Calculated properties

## gas-phase reaction between Pt(CH3)2(CO)2 and SiCl2 yielding the insertion product Pt(SiCl2CH3)(CH3)(CO)2
PW6B95-D3(BJ)//ωB97X-D3(BJ) results
remark: the same calculation in ωB97M-V missed its lab check on activation energies
activation enthalpy at 298 K relative to the separated reactants on the singlet surface: -17.6 kJ/mol

## α-cristobalite SiO2(101) surface with 4.9 OCH3 groups per nm², etch step (*O)3Si(OCH3) + HF(g) + H2O(g) → (*O)2SiF(OCH3) + *OH + H2O(g) (HF breaking the Si-O back bond, with H2O as the proton's relay), 1.63 nm² cell
r2SCAN+rVV10 results
remark: the product has a lower form
length of the new silicon–fluorine bond in the reaction product: 1.60 angstrom
length of the new oxygen–hydrogen bond in the reaction product: 0.96 angstrom

## the reaction PtF6(g) + 3/2 (CH3)2NNH2(g) → Pt(s) + CH3NCH2(g) + HCN(g) + 1/2 N2(g) + 6 HF(g)
rev-vdW-DF2 results
remark: this method missed its lab check, putting depositions too far uphill
reaction energy (electronic): -6.51 eV
reaction free energy at 200 °C with each gas at 1 bar: -11.07 eV
reaction free energy at 300 °C with each gas at 1 bar: -11.93 eV
reaction free energy at 400 °C with each gas at 1 bar: -12.80 eV

## amorphous In-Ga-O with In:Ga = 2:1, O atom (bonded to 3 In at 2.01 to 2.03 Å), defect-free, quenched sample 6
r²SCAN results
remark: such values missed their lab check; a learned potential made the glass
oxygen-17 quadrupolar coupling C_Q: 5.33 MHz
asymmetry parameter of the nuclear quadrupole interaction: 0.36